[r2SCAN molecular dynamics] α-cristobalite SiO2(101) with 4.9 F per nm², then modified (added HF: 4.9 per nm²), recoil ejection of HF from the surface, kick along the outward normal to the group HF as a whole, which has no covalent bonds to the surface and whose F lies 1.21 Å below the highest atom, 1.63 nm² cell at 0 K, one trajectory after a recoil of 1.106 eV (remark: may be off, as the trajectory didn't conserve energy well): restoring force on the HF group at t = 154.3 fs = 0.07 eV/Å